Calculated properties

Y3PdZn3Si2 in P-62m, (10-10) surface, 11.7 Å film; HSE06 (remark: doubtful: it includes the strain energy of another functional's geometry); E_surf: 1.5 J/m^2
FeCoPd2 in I4/mmm, (100) surface, 5.6 Å film; EAM (force field); E_surf: 1.8 J/m^2
Al3CoNi3Pt(110) slab in P4mm, 10.0 Å thin film; r²SCAN; E_surf: 2.0 J/m^2
Bi5Sb7(010) slab in Cm, 6.6 Å thin film; GGA-PBEsol; E_surf: 0.5 J/m^2